1. gas-phase reaction Si(CH3)3(OCH3) + Si(O)(OSiH3)2 → Si(CH3)3(OSi(OCH3)(OSiH3)2), second reactant: a molecular model of a silanone, which is an Si=O; surface modeled: silica: ωB97X-D3(BJ) Hirshfeld charge on the less positive Si at the reaction site in the product 0.46 e, Hirshfeld charge on the more positive Si at the reaction site in the product 0.59 e
2. gas-phase reaction SiCl(CH3)3 + cyclo[CH2SiH2CH2SiH2] → Si(CH3)3(CH2SiH2CH2SiH2Cl), second reactant: a molecular model of a carbosilane ring of two Si; surface modeled: a low-k organosilicate: ωB97X-D3(BJ) Hirshfeld charge on the less positive Si at the reaction site in the product 0.35 e, Hirshfeld charge on the more positive Si at the reaction site in the product 0.38 e